formula & system & method & atomic charge of Co from Bader analysis [e] & Q_Bader(ligands, total) [e] & outward displacement Δz of the cobalt atom [Å] & shortest cobalt–surface bond length [Å] & number of surface atoms still bonded to the Co atom \\
\hline
CoCl2(10-14) & top Co atom (originally bonded to 5 Cl) carrying 1 DME (DME = 1,2-dimethoxyethane), 1.49 nm² cell & r²SCAN+rVV10 & 1.26 & 0.05 & 0.18 & 2.37 & 5 \\